Cl1 Cs2 Hg1 I5 Pd1 in #42; PW91 (remark: doubtful: the cell and its end members may not have kept one structure); excess enthalpy over a mechanical mixture of I4/mmm Cs2PdHgCl6 and I4/mmm Cs2PdHgI6: 4.460 meV atom⁻¹